First-principles data

ordered W$_{0.5}$Mo$_{0.5}$Se$_{2}$ [P-6m2, #187]; HSE06+D3; formation energy per atom: -0.6 eV per atom